First-principles data

crystal  symmetry  method  remark  spin-spiral period [Å]  angular deviation δθ from collinearity for the nearest twisted spin pair in the magnetic spiral [deg]  spin-spiral twist rate q [° per nm]
orthorhombic SrCu3O4  No. 65  r²SCAN+U  with a gain too small to trust  7  88  538